Within PET-MAD-S 1.6 (machine-learned potential), Cu2InGaO4 (space group P-3m1) (-1% biaxial strain in the (10-10) plane) is found to have a total energy per atom referenced to zero strain of 2.490 meV/atom and a mean biaxial stress (tension positive) of -3.248 GPa.
anatase-type ZrO2 (space group I41/amd) was studied in DFT-HSE06, where its calculated band gap equals 5.58 eV. As measured, ZrO2 (phase not stated) has a band gap of 5.8 eV (indirect).
Ta3Co8Al (space group R3m) (on the lattice of Ta3Ru8Al) was studied in DFT-PBEsol, where its magnetic moment per atom equals 0.53 μ_B/atom.
PtSeS (space group P3m1) (+3% biaxial strain in the (0001) plane, other dimensions held) was studied in r²SCAN+D3(BJ), where its total energy per atom referenced to zero strain equals 26.16 meV/atom and its mean biaxial stress (tension positive) equals 6.698 GPa.
Within DFT-PBE, Ga2NP (space group Pmc2_1) is found to have a D_calc of 4.819 g/cc, a mean nearest-neighbour distance of 2.094 Å, an a of 3.551 Å, a unit cell dimension b of 6.159 Å, a unit cell dimension c of 5.811 Å and an average nearest-neighbor distance at the 2-coordinate Ga site of 2.031 Å.
Within PET-OMat-S (machine-learned potential), AgIrCo2 (space group P4/mmm) is found to have an elastic stiffness coefficient c44 of 96.47 GPa, a Hill-averaged Poisson ratio of 0.327, a longitudinal sound velocity v_l (polycrystalline) of 4.583 km/s, a polycrystalline shear wave velocity of 2.325 km/s and an elastic Debye temperature θ_D of 324.7 K.
Ir4Mn3Al (space group Im-3m) was studied in DFT-PBE, where its N(E) within ~0.2 eV of E_F equals 0.644 states/eV per atom, its spin polarisation near the Fermi level equals 90.61 % and its largest local magnetic moment (spin contribution) equals 3.296 μB.
CdSc2S4 thiospinel was studied in DFT-HSE06, where its calculated band gap equals 1.95 eV. Experiment gives it an optical gap of 2.3 eV (spinel, optical absorption).